Simulation summary

transition-state theory on optB88-vdW//r²SCAN+rVV10 (no better than guessing on published processes) gives the initial uptake of tricarbonyl(trimethylenemethane)ruthenium after the inhibitor butanethiol (100 Pa; a layer with a one-molecule gap in each cell wherever it stays) on OH-terminated Cu₂O(100) (5.6 bridging groups per nm², a model for native Cu oxide) relative to OH-terminated amorphous SiO₂ (4.1 groups per nm²) (p_precursor = 10 Pa) (remark: r2SCAN+rVV10 missed its lab check on sticking probabilities; first steps on ideal surfaces, not a film's selectivity; one patch of a glass that a learned potential made; the limits are for a further step that takes 1 s or no time; the reference surface relaxed to a lower form; the slab has a lower form; this approach missed its lab check on selectivity; uptake on oxidised Cu may be too low) a lower limit of log10 of the uptake rate on oxidised Cu over that on SiO2 (250 °C) of -33.3, a lower limit of log10 of the uptake rate on oxidised Cu over that on SiO2 (350 °C) of -27.9, a upper limit of log10 of the uptake rate on oxidised Cu over that on SiO2 (250 °C) of -31.0 and a upper limit of log10 of the uptake rate on oxidised Cu over that on SiO2 (350 °C) of -23.9.